First-principles data

hydroxyl-covered (0001) face of alpha-Al₂O₃ bearing 15.3 bridged OH groups per square nanometre, W atom (in C10H24N3W; bonded to 3 N, and to 3 O of the surface) of the adsorbed product of the step O-H* + W(NtBu)2(NMe2)2 → O-W(NtBu)2(NMe2)* + HNMe2, adsorbed at an areal density of 0.73/nm² | PBEsol ΔSCF on r2SCAN+rVV10 geometries (remark: its lab check passed, but had no case like this; its calibration, in a metal, may not carry over; the product may have lower forms; less sure for a transition metal in a compound) | W 4f7/2 binding energy (referenced to the vacuum level of the adsorbate-free surface, calibrated to one measured line): 36.85 eV
Mo(Bi) Σ3 (111)/[11̄0] symmetric tilt grain boundary, bcc Mo host with Bi at the boundary, Mo-site substitution at the loosest site, GB area per solute 0.69 nm² | DFT-r2SCAN (remark: this method missed its lab check) | E_seg vs. substitutional solute in bulk Mo (E_seg < 0: segregation favored): -1.76 eV